First-principles data

Within GGA-PBEsol, tetragonal CeCoSb2 (No. 129) (+1.6% biaxial strain in the (110) plane) is found to have a lattice constant a of 4.333 Å, a lattice constant c of 9.511 Å, a density of 8.234 g/cm³, a mean distance to the nearest neighbour of 2.808 Å, a shortest distance from Co to its first shell of neighbours of 2.552 Å and a longest distance from Co to its first shell of neighbours of 2.552 Å.
Within r²SCAN, rhombohedral Sr4Te3 (No. 166) (-2.4% uniaxial strain along [1-100]) is found to have a lattice constant a of 4.598 Å, a lattice constant c of 46.29 Å, a density of 4.244 g/cm³, a mean distance to the nearest neighbour of 3.312 Å, a shortest distance from Sr to its first shell of neighbours of 3.304 Å and a longest distance from Sr to its first shell of neighbours of 3.343 Å.